First-principles data

amorphous SiO2 with 4.1 Si-CH3 groups/nm², reaction Mo(CO)6 → Mo(CO)5* + CO, surface cell area 1.45 nm², p = 10 Pa
functional: transition-state theory on rev-vdW-DF2//r2SCAN+rVV10
remark: this method missed its lab check on sticking probabilities; may include the release of crowding strain; one patch of a glass that a learned potential made; the slab may have a lower form
log10 of the net rate per site in s⁻¹, ignoring competing reactions (150 °C): -10.6
log10 of the net rate per site in s⁻¹, ignoring competing reactions (250 °C): -8.4
log10 of the net rate per site in s⁻¹, ignoring competing reactions (350 °C): -6.9
log10 of the net rate per site in s⁻¹, ignoring competing reactions (450 °C): -5.8